According to HSE06 hybrid DFT, a Si dangling bond (backed by two Si and one Ge, a centre of the Pb family) with added OH near the interface of SiO₂ layer on Si₀.₇₅Ge₀.₂₅(001) strained to match silicon in-plane (within Si₀.₇₅Ge₀.₂₅, 0.9 Å from interface no. 1) (remark: one site in one model; the site was built around H, so may be tight; a lower structure may be missing; includes a wider rearrangement of the stack; not checked against measurements) has a ΔE_pass vs. O₂ and H₂ molecules, Fermi level at the Si₀.₇₅Ge₀.₂₅ midgap (exothermic < 0) of -4.52 eV and a passivation ΔE (exothermic negative) for reaction with H₂O giving off 1/2 H₂, Fermi level at gap center of Si₀.₇₅Ge₀.₂₅ of -1.90 eV.